First-principles data

We ran PET-MAD-S 1.6 (machine-learned potential) on PdPtB (space group P2/m) and found that its relative energy E_rel (reference: Pmn21 ordering) is -7.095 meV per atom.